DFT results

the Cr2SbTe (11-20) surface [P-6m2, No. 187] (d_slab = 6.0 Å) was studied in LDA (remark: doubtful: it includes the strain energy of another functional's geometry), where its surface energy equals 1.20 J/m^2.